Computed values

## GeSi₂N₄ (Pm)
revPBE+D3(BJ) results
calculated max. energy gap near EF: 3.779 eV
calculated energy gap between occupied and unoccupied states: 3.779 eV

## Ta₆C₅Si (C2/m), (100) slab, 14.6 Å thick layer
r2SCAN+D3(BJ)-ATM results
electronic density of states near the Fermi level (within about 0.2 eV): 0.371 states/eV per atom

## ScNbC₂ (R3̄m)
PET-OMAD-S (machine-learned potential) results
remark: without LO-TO splitting
highest optical phonon frequency at Γ: 688 cm-1

## La₃ScGe₃ (P6̄m2)
DFT-PBE results
bulk modulus B: 56 GPa